Calculated properties

With LAK on r²SCAN geometries, we obtain for a Zn atom (bonded to 4 O at 1.92 to 2.02 Å) in InGaZnO₄ in the amorphous phase (quenched structure 4, no defects) (remark: such values missed their lab check; a learned potential made the glass) a C_Q(⁶⁷Zn) of 18.9 MHz.
With HISS + transition-state theory with r²SCAN prefactors, we obtain for interstitial H in amorphous In-Ga oxide (In:Ga = 1:2) (180-atom sample no. 6) (remark: a learned potential made the glass; the activation energy is too high, to judge by measurements) an Ea(D) of the defect (q = +1, 100–400 °C) of 1.24 eV and an Arrhenius pre-exponential of the diffusivity as log10(D0 in cm²/s), q = +1, T = 100–400 °C of -1.4.
Calculations on the γ-line for a rigid shift of 1/3[11̄00] on the (0001) plane of SiC in P6₃mc (6H stacking, glide set, equibiaxially stretched by 2% in the plane) with PBEsol on r²SCAN geometries (remark: not checked against measurements) yield an unstable stacking energy, atoms relaxed only perpendicular to the fault plane of 2668 mJ/m² and a generalised stacking fault energy at complete slip, with relaxation restricted to the normal direction of 2.7 mJ/m².
Calculations on the reaction SiH(OSiH₃)(SiH₃)-SiH₃ + OH⁻ (Si-Si cleavage, aqueous, Si native oxide cluster model) (associative pathway, 3 additional explicit waters, etchant concentration 1 mol/L) with ωB97M-V/SMD//B3LYP-D4 (remark: this method missed its lab check; in ωB97M-V/SMD it lies below a neighboring minimum, so is no barrier from that side) yield an activation free energy ΔG‡ from the isolated reactants to TS1 at 25 °C (H transfer with formation of the Si-O bond) of 33.1 kJ/mol.
Calculations on a S adatom on Ni(111) with RPBE (remark: not checked against measurements) yield an E_ads (vs. isolated atom, negative = bound) of -4.764 eV.
Calculations on the gas-phase reaction Si(NMe2)2(OH)2 → Si(NMe2)2(OH) + OH with a collision-limit estimate on PBE0-D3(BJ) (remark: not checked against measurements) yield an upper bound on log10(k∞/s⁻¹) at 200 °C of -40.6, an upper bound on log10(k∞/s⁻¹) at 300 °C of -30.3 and an upper bound on log10(k∞/s⁻¹) at 400 °C of -23.0.
Calculations on Ti on Al's site in YAl3N4 in Cm (an ordered alloy, on the 2a site with 4 N neighbours at a mean 1.95 Å) with DD-RSH-CAM yield a Ti–N nearest-neighbour bond length for charge +1 of 1.85 Å, a titanium displacement from the lattice site in the +1 charge state of 0.08 Å, a Ti–N nearest-neighbour bond length for charge 0 of 1.97 Å and a titanium displacement from the lattice site in the 0 charge state of 0.09 Å.
With rev-vdW-DF2, we obtain for the CH₃C(CH₃)O/Ru(0001) adsorption system a shortest C–Ru bond length between adsorbate and surface of 2.15 Å, a shortest O–Ru bond length between adsorbate and surface of 2.17 Å, a carbon–carbon bond length in the adsorbate of 1.52 Å and an internal C-O bond length of the adsorbate of 1.42 Å.
Calculations on the reaction Si-CH3 + NH3 → Si-NH2 + CH4 of one molecule with one Si-CH3 bond in OSG network (SiCOH) of composition Si₂₇C₁₈O₄₅H₅₄ with 1.5 silicon atoms per CH3 group (one bond chosen for a low TS, 1.83 Å long, coordination 3 O + 1 C at the attacked Si and 3 H + 1 Si at the leaving C, angles to the bond at that C 110°, 110°, 113°) with transition-state theory on r²SCAN+rVV10 (remark: not checked against measurements; the glass is a bond-switching model; no tunnelling or back reaction) yield a log10(A/s⁻¹) at 900 °C (ZPE term included in A) of 13.9.
With r2SCAN, we obtain for the Σ51 (117)[1-10] symmetric tilt grain boundary in rock-salt TiN (remark: not checked against measurements) a separation work of 1.60 J m⁻².
Calculations on gaseous P(SiH3) (name: (silyl)phosphorus) with binary-encounter-Bethe (BEB) theory on Hartree-Fock orbitals with an ωB97M-V threshold (remark: not checked against measurements) yield a rate coefficient for ionization by electron impact (Maxwell–Boltzmann distribution, k_BT_e = 2 eV) of 4.2e-16 m³/s, a rate coefficient for ionization by electron impact (Maxwell–Boltzmann distribution, k_BT_e = 3 eV) of 3e-15 m³/s, a rate coefficient for ionization by electron impact (Maxwell–Boltzmann distribution, k_BT_e = 5 eV) of 1.7e-14 m³/s and a rate coefficient for ionization by electron impact (Maxwell–Boltzmann distribution, k_BT_e = 10 eV) of 7.4e-14 m³/s.
Calculations on the cleavage of the Si–N bond by H₃PO₄ in water for the Si(OH)₃-NHBH₂ cluster model of SiBN (explicit solvation by 3 extra waters, 1 molar etchant, direct channel, not via an adduct) with r²SCAN-D4/SMD//B3LYP-D4 (remark: this method missed its lab check) yield a ΔG of the reactant complex vs. separated reactants (25 °C) of 8.7 kJ/mol, a free-energy barrier from the separated reactants for Si–O bond formation and Si–N bond cleavage at 25 °C of 96.5 kJ/mol and a ΔGPC relative to isolated reactants (T = 25 °C) of -34.9 kJ/mol.
Calculations on La2AuP2O in C2/m (r2SCAN structure, axes b < c < a) with PBEsol (remark: its Fermi surface is small, so slight doping could change this greatly; it has a gap, or nearly one, in some functional, so may be no metal) yield an average carrier speed at the Fermi level of 3.30 ×10⁵ m/s.
Calculations on the reaction NO* → N* + O* on Mo(110) with r²SCAN+rVV10//rev-vdW-DF2 (remark: the same calculation in rev-vdW-DF2 missed its lab check; no saddle was found on the path) yield a forward barrier on the proposed reaction coordinate, measured from the adsorbed reactant of 0.00 eV.
Calculations on the band of the rock of SiH2 bonded to Cl and Ge (one mode per cell) at the reacting site after the step SiH2Cl2(g) → SiH2Cl* + Cl* (at two bonded surface atoms (bare Ge and bare Ge)) on otherwise H-passivated (110) surface of Si (in-plane cell area of 1.3 nm²) with rev-vdW-DF2 (remark: the product may have lower forms) yield a ν̃_harm of 467 1/cm.
With r²SCAN+rVV10, we obtain for polar orthorhombic (Pca21) ZrO2 with K on 6.25% of the cation sites and compensating vacancies on 4.69% of the O sites (stress-free, one quasi-random Zr30K2O61 cell) (remark: a more distorted form of the stress-free polar phase is lower) an effective coordination number around K of 6.2, an average bond distance of K to its bonded neighbors of 2.607 Å, an effective coordination number around Zr of 6.4, an average bond distance of Zr to its bonded neighbors of 2.135 Å, an effective coordination number around O of 3.2 and an average bond distance of O to its bonded neighbors of 2.136 Å.
With ωB97M-V//PBE0-D3(BJ), we obtain for gaseous HfF2 a ground-spin-state multiplicity of 1.
Calculations on cleavage through a sheet of Si on Rh sites in the (111) plane of Rh in Fm-3m (4.0 Si per nm² or 1 per 4 primitive cells of the plane, neutral cell, cut between atomic planes 2.19 Å apart) with r2SCAN yield a tensile stress across the cleavage plane when rigidly opened by 0.25 Å of 28.5 GPa, a tensile stress across the cleavage plane when rigidly opened by 0.45 Å of 33.2 GPa, a tensile stress across the cleavage plane when rigidly opened by 0.65 Å of 31.0 GPa, a tensile stress across the cleavage plane when rigidly opened by 0.9 Å of 25.2 GPa, a tensile stress across the cleavage plane when rigidly opened by 1.4 Å of 14.0 GPa and a tensile stress across the cleavage plane when rigidly opened by 2.2 Å of 4.54 GPa.
Calculations on the gas-phase dissociation GeEt3 → GeEt2 + C2H5 with ωB97M-V//ωB97X-D3(BJ) (remark: not checked against measurements) yield a BDE(0 K) of 1.88 eV.
Calculations on W incorporated on the Hf sublattice (W_{Hf}) in monoclinic HfO₂ (charge -1, spin 3/2, about C1 symmetry, nucleus: W with 7 O at 2.03 to 2.72 Å, part of the defect and with the most spin) with HSE06 (remark: transition-metal guests' couplings missed their lab check; the orbital term is left out, and may be large; the isotropic part lacks core polarization; in a test radical the isotropic part was over 25% off the all-electron value) yield an axial part b of the tungsten-183 hyperfine interaction (A∥ = a_iso + 2b) of 1.74 MHz.
With scalar-relativistic CCSD(T), we obtain for a pair of neutral Ar and Sb atoms in vacuum (lowest electronic state found, relative to the separated-atom limit) (remark: not checked against measurements) a potential energy of interaction with the atoms 2.6 Å apart of 1.234 eV, a potential energy of interaction with the atoms 2.8 Å apart of 0.689 eV, a potential energy of interaction with the atoms 3 Å apart of 0.373 eV, a potential energy of interaction with the atoms 3.25 Å apart of 0.161 eV, a potential energy of interaction with the atoms 3.5 Å apart of 0.060 eV and a potential energy of interaction with the atoms 3.75 Å apart of 0.015 eV.
Calculations on a single O₂ molecule on freestanding graphene with a pore formed by removing one six-carbon ring and substituting N for the 6 edge atoms with RPBE-D3(0) on r²SCAN+rVV10 geometries (remark: r2SCAN+rVV10 missed its lab check on the few such cases measured; one such state, which may not be the lowest) yield an energy relative to the free gas (dissociated and chemisorbed) of 0.256 eV.
Calculations on Ag adatom on a free-standing 1T-HfSe₂ monolayer containing a single top-layer Se vacancy (initial adsorption site, atom arriving from below) with r²SCAN+rVV10 (remark: the spin state depends on the k-mesh) yield an atomic moment of silver by Hirshfeld analysis of 0.00 μB and a total spin moment of the cell of 1 μB.
With r²SCAN+rVV10, we obtain for polar orthorhombic (Pca21) ZrO2 with Y on 6.25% of the cation sites and Nb on 6.25% of the cation sites ((001) film at +2% biaxial strain, one quasi-random Zr28Y2Nb2O64 cell) a Born effective charge Z* of Y (average) of 4.03 e, a Born effective charge Z* of Zr (average) of 5.38 e, a Born effective charge Z* of Nb (average) of 6.22 e and a Born effective charge Z* of O (average) of -2.68 e.